Computed values

formula	symmetry	case	functional	remark	surface energy per unit area [J m⁻²]
Sc3RhAl3Si2	P-62m	(10-10) surface, 11.4 Å film	r2SCAN meta-GGA	-	1.56
intermetallic Ir₄CuAl₅	P4/mmm	(101) surface plane, 8.8 Å thick layer	r²SCAN+D3(BJ)	-	3.33
Sc₂AsSb	P4/mmm	(110) surface plane, 16.9 Å thick layer	r2SCAN meta-GGA	-	0.57
BaScAgS₂Se	Cmcm	(110) surface plane, 11.5 Å thick layer	vdW-DF-C09	doubtful: it includes the strain energy of another functional's geometry	0.74
intermetallic TaRh₂	Cmmm	(100) surface plane, 5.8 Å thick layer	r2SCAN meta-GGA	-	2.79
Pb₄SnS₃Se₂	Cm	(010) surface plane, 6.3 Å thick layer	r2SCAN meta-GGA	-	0.44
TlCuZrSe₃ (thallium copper zirconium selenide)	Cmcm	(110) surface plane, 11.0 Å thick layer	r2SCAN meta-GGA	-	0.46
Pt2Ni3Al5	P2/m	(110) surface, 8.2 Å film	PET-OMAD-S (machine-learned potential)	-	1.88
IrSiTe	P2₁/c	(100) surface plane, 17.3 Å thick layer	DFT (PBEsol)	-	0.96
LiGaPb₂O₆ (lithium gallium lead oxide)	P3̄1m	(101̄0) surface plane, 14.0 Å thick layer	r2SCAN meta-GGA	-	1.25
La₂RuAlO₆ (lanthanum ruthenium aluminum oxide)	R3̄	(112̄0) surface plane, 8.3 Å thick layer	DFT (PBEsol)	-	1.37
Nb2PtAl3	P63/mmc	(10-10) surface, 9.0 Å film	PET-MAD-S 1.6 (machine-learned potential)	-	2.11
HfMoO₄ (hafnium molybdenum oxide)	I4₁/amd	(110) surface plane, 5.3 Å thick layer	r2SCAN meta-GGA	-	1.89
Co₂Hf₃Ge₄ (cobalt hafnium germanide)	C2/m	(010) surface plane, 6.0 Å thick layer	HSE06 hybrid DFT	doubtful: it includes the strain energy of another functional's geometry	1.30
Co3Sn4	R-3m	(10-11) surface, 10.3 Å film	DFT (PBEsol)	-	1.23
Mn₂Rh₆B (manganese rhodium boride)	Fm3̄m	(111) surface plane, 13.4 Å thick layer	DFT (PBEsol)	-	2.38
Ga₂Al₃AsSb₄	Cm	(010) surface plane, 6.4 Å thick layer	HSE06 hybrid DFT	-	0.63
Cs₂GeBr₆	Fm3̄m	(110) surface plane, 7.5 Å thick layer	HSE06 hybrid DFT	-	0.08
Cd₃Zn₂SeTe₄	I4̄m2	(100) surface plane, 8.8 Å thick layer	HSE06 hybrid DFT	-	0.22
intermetallic Mg₃La₂Pd₂	C2/m	(100) surface plane, 4.8 Å thick layer	r²SCAN+SOC	doubtful: it includes the strain energy of another functional's geometry	0.99
Pt4Ni5	C2/m	(110) surface, 10.0 Å film	EAM (force field)	-	2.80
Hg₂Zn₃Te₅ (mercury zinc telluride)	I4̄m2	(100) surface plane, 8.8 Å thick layer	r2SCAN meta-GGA	doubtful: it includes the strain energy of another functional's geometry	0.23
Pd4Au4Ag	I4/mmm	(100) surface, 16.9 Å film	PET-MAD-S 1.6 (machine-learned potential)	-	1.44
intermetallic Nb₂WMo	Fm3̄m	(110) surface plane, 4.5 Å thick layer	SevenNet-0 (machine-learned potential)	-	2.52
Ba₂MoO₄ (barium molybdenum oxide)	I4/mmm	(001) surface plane, 6.7 Å thick layer	DFT (PBEsol)	-	0.49
Nb₂MoGe₆ (niobium molybdenum germanide)	C222	(001) surface plane, 6.7 Å thick layer	DFT (PBEsol)	-	1.92
Fr₄RbBr₅ (francium rubidium bromide)	Immm	(010) surface plane, 7.3 Å thick layer	HSE06 hybrid DFT	-	0.07
Be₄CdTe₅ (beryllium cadmium telluride)	I4̄m2	(100) surface plane, 4.1 Å thick layer	r2SCAN meta-GGA	-	0.29
Zr5Zn	P4/mmm	(110) surface, 8.9 Å film	r2SCAN meta-GGA	-	1.60
SrMgZn₂F₈ (strontium magnesium zinc fluoride)	Cmmm	(010) surface plane, 3.5 Å thick layer	MACE-MPA-0 (machine-learned potential)	-	0.61
Zn5S2SeTe2	R3m	(11-20) surface, 4.0 Å film	DFT-LDA	doubtful: it includes the strain energy of another functional's geometry	0.32
SrMg₂As₂ (strontium magnesium arsenide)	P3̄m1	(101̄1) surface plane, 16.9 Å thick layer	rSCAN	doubtful: it includes the strain energy of another functional's geometry	0.55